crystal  symmetry  method  volume [Å³ per atom]
CsNaCrCl6  P312  r2SCAN  32.8